## 2H-carborundum, (101̄0) face, slab thickness 10.7 Å, H-passivated
DFT (PBEsol) results
electron affinity χ: 2.4 eV

## zinc-blende gallium(III) arsenide, (110) face, 14.2-Å-thick slab
HSE06@PBE results
theoretical minimum direct energy gap: 1.349 eV
experimental value: bulk GaAs (zincblende, F-43m): band gap 1.42 eV (298 K)

## tetragonal CaCo₂As₂ [I4/mmm], neutral point defect V_As, 25-atom supercell, elemental reference states
SevenNet-0 (machine-learned potential) results
formation energy: 2.2 eV

## trigonal TiSiC₂ [P3m1], neutral point defect C_Si (site 1 of 2), 32 atoms per supercell
r2SCAN meta-GGA results
average outward movement of the atoms coordinating the defect site: -0.178 Å
maximum atomic displacement in the host lattice: 0.181 Å

## trigonal GaAl₂Sb₃ [P3m1], (112̄0) face, 4.4-Å-thick slab
PBE+D3 results
electron affinity χ: 3.7 eV

## trigonal InAl₂P₂As [P3m1]
DFT (PBE) results
average high-frequency dielectric constant: 9.279

## monoclinic SnSi₇ [C2/m]
DFT (PBEsol) results
V/N: 22 A^3/atom

## In₆Se₃Te₂S, freestanding sheet
revPBE results
theoretical energy gap: 1.7 eV

## monoclinic TiIrSi₂ [P2₁/m], (010) face, 8.0-Å-thick slab
DFT (PBEsol) results
vacuum work function: 4.8 eV

## rhombohedral AgP₂BiSe₆ [R3̄], freestanding sheet, 3 layers thick
r2SCAN+rVV10 results
cleaving energy: 0.3 J/m²

## CsCl-type LaZn [Pm3̄m], point defect Li_Zn, substituted fraction x = 1/16
DFT (PBE) results
DOS within ~0.4 eV of EF: 1.007 states/eV per atom

## rhombohedral LaScBiAlO₆ [R3]
DFT (PBE) results
density: 6.397 g/cm^3
mean nearest-neighbour (NN) spacing: 2.051 Å
length of lattice vector a: 5.773 Å
length of lattice vector c: 13.92 Å
average bond length from Sc to its 6 closest atoms: 2.173 Å
average bond length from La to its 6 closest atoms: 2.490 Å

## monoclinic AlBN₂ [Cm]
revPBE+D3(BJ) results
remark: doubtful: it includes the strain energy of another functional's geometry
E_form: -1.2 eV atom⁻¹

## monoclinic In₃AlGa₂P₃As₃ [Cm], (010) face, 18.3-Å-thick slab
HSE06@PBE results
theoretical energy gap: 1.4 eV

## RhPd, (110)-oriented film, approximately 8 Å thick, {100} in cubic notation
WC results
DOS within ~0.2 eV of EF: 1.749 states/eV per atom

## tetragonal Be₂SeS [P4̄m2]
PBE+D4 results
remark: doubtful: it includes the strain energy of another functional's geometry
ΔH_mix relative to BeSe (F4̄3m) and BeS (F4̄3m): 15.40 meV per atom